Simulation summary

Ca<sub>2</sub>Si<sub>3</sub>C [R32, rhombohedral], boron on the carbon site (B<sub>C</sub>), 1 in 4 / PET-OMat-S (machine-learned potential) / substitutional energy: -1.00 eV
Nb<sub>2</sub>W<sub>2</sub>Mo [Cm, monoclinic] / r²SCAN / a-axis lattice constant: 10.16 Å / cell length b: 3.204 Å / c-axis length: 7.190 Å / conventional-cell β: 134.9 deg